Calculated properties

Sr2Cr3As2O2 [I-4m2] | DFT (PBEsol) | magnetic moment per atom: 0.36 μB per atom
Rb3YCl6 [R-3], on the lattice of Rb3LaCl6 | DFT (PBEsol) | calculated minimum direct energy gap: 5.221 eV